When tetragonal Ca2MgAg3Zn4 (P-4m2) is calculated with DFT (r2SCAN), the ε′(633 nm) is -18 and the optical dielectric constant (imaginary part, 633 nm) is 7.7.